First-principles data

## Ba2AgInO4 (P4/mmm)
PBE results
bulk modulus B_0: 77 GPa

## MnFe2PtNi8 (P4mm)
PBE results
mean atomic volume: 11.7 A^3/atom

## A15 Mo3Si (Pm-3n)
PBEsol results
remark: without LO-TO splitting
maximum zone-center phonon frequency (no LO-TO splitting): 339 cm⁻¹

## HfPdAl (F-43m), on the lattice of HfAuAl
PET-OMat-S (machine-learned potential) results
arithmetic mean of the Voigt and Reuss shear moduli: 13.49 GPa
Young's modulus E in the Hill approximation: 38.83 GPa
stiffness matrix element C11: 130.9 GPa
stiffness matrix element C12: 94.21 GPa
stiffness matrix element C44: 10.96 GPa
Hill-averaged Poisson ratio: 0.439